Computed values

Calculations on Sn₂Hg₃Se₂Te₃ (space group R3m) with AM05 (remark: doubtful: it includes the strain energy of another functional's geometry) yield a formation energy of -0.2 eV/atom. Calculations on K2SeS (space group P63mc) with r2SCAN meta-GGA yield a formation energy of -1.1 eV/atom. With r2SCAN+D3(BJ), we obtain for KLiSe (space group P-6m2) a formation energy of -1.4 eV/atom. Calculations on In2Ga3As4P (space group Cm) with HSE06 hybrid DFT yield a formation energy of -0.4 eV/atom. Calculations on La₂YCuO₆ (space group P2/m) with MS-PBEl yield a formation energy of -2.7 eV/atom. With DFT (PBEsol), we obtain for Hf₂W₃Pt (space group R3̄m) a formation energy of -0.3 eV/atom. Calculations on YSc₄InN₆ (space group P3m1) with r2SCAN+D3(BJ)-ATM (remark: doubtful: it includes the strain energy of another functional's geometry) yield a formation energy of -1.8 eV/atom. With MACE-MPA-0 (machine-learned potential), we obtain for Zn₃Al (space group R3̄m) a formation energy of 0.0 eV/atom. With r2SCAN+SOC, we obtain for TiTaNbIr (space group F-43m) a formation energy of -0.5 eV/atom. Calculations on K₂ZnGeCl₆ (space group R3) with r2SCAN+SOC yield a formation energy of -1.6 eV/atom. Calculations on HfZrGe (space group P4/nmm) with MACE-MPA-0 (machine-learned potential) yield a formation energy of -0.6 eV/atom. With r2SCAN+rVV10, we obtain for Cs3TaTe2Po2 (space group Fmm2) a formation energy of -0.9 eV/atom. With r2SCAN meta-GGA, we obtain for Sc₅AlSb₆ (space group R3) a formation energy of -0.7 eV/atom. With optB88-vdW, we obtain for RaBaSe₂ (space group R3̄m) a formation energy of -2.1 eV/atom. Calculations on Ag₂GaBSe₂S₂ (space group C2) with HSE06 hybrid DFT yield a formation energy of -0.4 eV/atom. Calculations on TaWIr₆ (space group P6̄m2) with DFT-LDA yield a formation energy of -0.5 eV/atom. Calculations on Ga7P2As3Sb2 (space group R3m) with DFT (PBEsol) yield a formation energy of -0.2 eV/atom. With rSCAN, we obtain for Hf4CN (space group Cmmm) (remark: doubtful: it includes the strain energy of another functional's geometry) a formation energy of -1.1 eV/atom. With r2SCAN+D3(BJ), we obtain for NbTiGeSi₃ (space group C2) a formation energy of -0.5 eV/atom. Calculations on SrGeSSe (space group P4/mmm) with DFT (PBEsol) yield a formation energy of -1.1 eV/atom. With DFT (PBEsol), we obtain for Sc₂SbAsO₆ (space group R3m) a formation energy of -2.4 eV/atom. With DFT-LDA, we obtain for In2SrCl2Br2 (space group C2/m) (remark: doubtful: it includes the strain energy of another functional's geometry) a formation energy of -1.5 eV/atom. Calculations on CrB-type VB (space group Cmcm) with revTPSS (remark: doubtful: it includes the strain energy of another functional's geometry) yield a formation energy of -0.9 eV/atom. Experimentally, it has a formation enthalpy of -138.49 kJ/mol (298 K). Calculations on CeCoIrGe₂ (space group I4̄m2) with DFT-LDA (remark: doubtful: it includes the strain energy of another functional's geometry) yield a formation energy of -0.6 eV/atom.